{"formula": "amorphous In-Ga-Zn oxide (In:Ga:Zn = 3:2:1)", "case": "O atom (bonded to 3 In and 1 Ga; 2.79 Å from the defect) at an O vacancy holding one H (charge +1; as H on metal; the missing O was bonded to 2 In and 1 Ga; nearest metals In at 1.9 Å, In at 2.1 Å, Ga at 2.7 Å, Ga at 3.1 Å and Ga at 3.4 Å)", "xc": "r2SCAN", "remark": "such values missed their lab check; a learned potential made the glass", "¹⁷O NMR quadrupolar coupling parameter C_Q [MHz]": -1.51, "quadrupolar asymmetry parameter η_Q": 0.39}
{"formula": "Al1 Ni3", "sg": "Pm-3m", "case": "Br interstitial defect (Br_i), most stable site, Br next to 6 Ni, host Ni displaced off the lattice sites, Br taken from HBr with release of H2", "xc": "PBEsol on rescaled r2SCAN geometries", "remark": "not checked against measurements; run without spin, though r2SCAN would give the crystal moments; the small cell strains the interstitial, raising its energy", "E_sol (no ZPE) [eV]": 5.59, "heat of solution with the ZPE correction calculated in r2SCAN [eV]": 5.61}
{"formula": "HfO2 + 6.25 at.% Ca (cation basis), orthorhombic Pbca, antipolar, with 3.12% of O sites empty to balance the dopant charge", "case": "clamped to the polar phase's (111) plane at -2% biaxial strain, in its own lowest orientation, one quasi-random Hf30Ca2O62 cell", "xc": "HSE06 on r2SCAN+rVV10 geometries", "remark": "not checked against measurements", "energy referenced to the polar Pca21 film [meV per formula unit]": -24.8}
{"formula": "amorphous In-Ga-Zn-O (In:Ga:Zn = 1:1:2)", "case": "O atom (bonded to 2 Ga and 1 Zn; 3.70 Å from the defect) at an O vacancy with one H 3.1 Å away (charge -1; as H on metal; the missing O was bonded to 1 In, 1 Ga and 2 Zn; the metals nearest to the vacant site are In at 1.7 Å, In at 2.1 Å, Zn at 2.2 Å, Ga at 2.7 Å and Zn at 3.2 Å)", "xc": "r2SCAN", "remark": "such values missed their lab check; a learned potential made the glass; metals trap two of the electrons, and in HSE06 such forms are almost never as stable as charge +1; includes a lasting rearrangement of the glass", "¹⁷O NMR quadrupolar coupling parameter C_Q [MHz]": 4.22, "quadrupolar asymmetry parameter η_Q": 0.51}
{"formula": "amorphous In-Zn mixed oxide with a molar In-to-Zn ratio of 1:1", "case": "O vacancy holding one H (charge 0; as H on metal; the missing O was bonded to 3 In; nearest metals In at 2.0 Å, In at 2.3 Å, Zn at 2.8 Å, In at 2.8 Å and Zn at 3.2 Å)", "xc": "HSE06 on r2SCAN geometries", "remark": "not checked against measurements; a learned potential made the glass; it may ionize in a larger cell; this form is never the stable one in HSE06", "standard deviation of the full EPR spectrum due to In, Ga and H hyperfine splittings [mT]": 330.5, "rms EPR linewidth ΔB_rms (whole pattern, In, Ga and H hyperfine structure, top-contributing nucleus left out) [mT]": 12.4, "spin delocalization (participation ratio, fraction of the ~160-atom cell)": 0.044}
{"formula": "Ir(acac)(CO)2 adsorbed on Ir(211) precovered with 4.4 Al per nm²", "case": "1.82 nm² cell, acac: acetylacetonate", "xc": "rev-vdW-DF2", "remark": "this method missed its lab check on clean surfaces; an adsorbed state may be short-lived", "adsorption energy (negative values indicate binding) [eV]": -3.88, "adsorption energy penalty vs. the clean surface (positive = weaker binding) [eV]": 0.48}
{"formula": "amorphous Al2O3 on β-Ga2O3(-201)", "case": "O atom (bonded to 4 Ga at 1.93 to 2.07 Å; 4.6 Å from the defect's centre; 1.6 Å into the β-Ga2O3 from the interface) at an O vacancy (charge +2; 6.0 Å into the β-Ga2O3 from the interface) in a stack", "xc": "HSE06 ΔSCF", "remark": "atoms' shifts narrowly missed their lab check; one small model of the interface; the glass has partly ordered", "ΔBE of the O 1s level relative to the mean β-Ga2O3 line without the defect [eV]": 0.61}
{"formula": "C1 Hf1", "sg": "Fm-3m", "case": "vacancy-assisted Ga migration, on C's site, paired with a vacancy of C", "xc": "optB86b-vdW on r2SCAN geometries", "remark": "the same calculation in r2SCAN missed its lab check", "Q at fixed vacancy concentration [eV]": 3.22}